Simulation summary

r²SCAN molecular dynamics gives the C knock-on in silicon carbide (P6₃mc, #186) (4H phase, 192-atom simulation cell at 0 K, primary knock-on atom at one of the nonequivalent lattice sites with 4 silicon neighbours, launched roughly 3° from [0001̄] and 3° from head-on with a bonded atom, its line of flight missing the silicon atom 1.9 Å ahead by 0.1 Å) (remark: not checked against measurements; from the kinematics of one head-on collision with a free atom) a threshold H ion energy for any lasting displacement damage of 325 eV, a threshold He ion energy for any lasting displacement damage of 124 eV, a threshold B ion energy for any lasting displacement damage of 93.3 eV, a threshold F ion energy for any lasting displacement damage of 98.0 eV, a threshold Ar ion energy for any lasting displacement damage of 131 eV and a threshold As ion energy for any lasting displacement damage of 195 eV.